According to SevenNet-0 (machine-learned potential), the neutral In(Ag) defect (site 1 of 3) in Sr₂Ag₄In₃Al in P4̄m2, tetragonal (30-atom cell, from the pure elements) has a formation enthalpy of -0.10 eV.
At the HISS level, the (100) BaMgAg₂In surface in I4̄m2, tetragonal (4.5 Å film) (remark: doubtful: it includes the strain energy of another functional's geometry) shows a surface energy per unit area of 0.66 J/m².